Simulation summary

[PBEsol ΔSCF on r2SCAN+rVV10 geometries] bare Co(0001), surface Co atom (bonded to H and 9 Co; level with the adsorbate-free surface's top heavy atom; one of 2 alike) beside reacted PhSH (split into C6H5S (on Co) and H (on Co)), coverage 1.19 per nm² (remark: its lab check passed, but had no case like this; other products may be lower; about the mean of a spin-split line): Co 2p3/2 core-level shift with respect to the substrate line = -0.12 eV
[PBEsol ΔSCF on r2SCAN+rVV10 geometries] adsorbate-free CoSi₂(111) cut to expose an intact Si-Co-Si sandwich layer, surface Co atom (bonded to H and 7 Si; 0.6 Å below the adsorbate-free surface's top heavy atom) beside reacted AlH3(NMe3) (split into C3H11AlN (on Co and Si) and H (on Co)), surface coverage 0.91 nm⁻² (remark: its lab check passed, but had no case like this; other products may be lower): Co 2p3/2 core-level shift with respect to the substrate line = -0.06 eV